With r2SCAN, we obtain for an O atom (bonded to 1 In, 1 Ga and 1 Zn; 3.17 Å from the defect) at an O vacancy (charge 0; the missing O was bonded to 1 In, 1 Ga and 1 Zn; nearest metals Zn at 1.6 Å, Ga at 1.9 Å, In at 1.9 Å, Ga at 2.6 Å and Ga at 3.0 Å) in amorphous-phase InGaZnO₄ (remark: such values missed their lab check; a learned potential made the glass) a C_Q(¹⁷O) of 5.15 MHz and a quadrupolar asymmetry parameter ηQ of 0.88.